Calculated properties

At the DFT-r2SCAN level, an O atom (bonded to 1 In, 1 Ga and 2 Zn; 2.69 Å from the defect) at an O vacancy holding one H (charge -1; as H on metal; the missing O was bonded to 2 In and 1 Ga; nearest metals In at 1.6 Å, In at 2.0 Å, In at 2.9 Å, In at 3.5 Å and Ga at 3.5 Å) in amorphous InGaZnO4 of low density (5.24 g/cm³) (remark: such values missed their lab check; a learned potential made the glass; metals trap two of the electrons, and in HSE06 such forms are almost never as stable as charge +1) shows a C_Q (e²qQ/h) of ¹⁷O of -1.49 MHz and a quadrupolar asymmetry of 0.28.